Calculated properties

* Cs2SnP2 in Ibam, orthorhombic: G0W0@r²SCAN minimum over k of Ec(k) − Ev(k) in r2SCAN-based G0W0 2.85 eV, energy of the minimum direct gap above Eg in r²SCAN-based G₀W₀ 0.31 eV